Calculations on CaBa$_2$S$_3$ (P-3m1) with DFT-PBEsol yield a Hill-averaged shear modulus G$_H$ of 28.59 GPa, a Young's modulus (Voigt–Reuss–Hill average) of 72.11 GPa, a second-order elastic constant C$_{11}$ of 83.05 GPa, a second-order elastic constant C$_{12}$ of 29.13 GPa and a second-order elastic constant C$_{13}$ of 36.61 GPa.

Calculations on ScAsSe$_3$ (P2$_1$/m) with PET-OMAD-S+D3(BJ) (machine-learned potential) yield a Hill-averaged shear modulus G$_H$ of 24.03 GPa, a Young's modulus (Voigt–Reuss–Hill average) of 60.84 GPa, a polycrystalline Poisson's ratio ν (Hill average) of 0.266, a polycrystalline longitudinal sound velocity of 3.763 km/s, an aggregate shear-wave velocity V$_S$ of 2.124 km/s and a Debye temperature from elastic constants of 250.1 K.